Calculated properties

We ran HSE06 on r2SCAN geometries on an O atom (neighbours Ga at 1.90 Å (which has 4 O), In at 2.12 Å (5 O), In at 2.30 Å (5 O), In at 2.59 Å (6 O); 3.93 Å from the defect) at an O vacancy (charge +2; the missing O was bonded to 1 In, 1 Ga and 1 Zn; nearest metals In at 2.2 Å, Ga at 2.4 Å, Zn at 2.7 Å, Zn at 2.8 Å and In at 3.2 Å) in amorphous InGaZnO₄ (remark: such values missed their lab check; a learned potential made the glass; the sign means little, as η is near 1) and found that its C_Q (e²qQ/h) of ¹⁷O is 3.69 MHz and its quadrupole asymmetry parameter η is 0.83.